Computed values

1. La2Rh2AuSi3 (space group Amm2, orthorhombic): DFT (r2SCAN) compression modulus 126 GPa
2. Pd4Ag4Au (space group I4/mmm, tetragonal): DFT (r2SCAN) reflectivity (450 nm) 53 %, reflectivity (550 nm) 59 %, reflectivity (633 nm) 60 %, reflectivity (650 nm) 61 %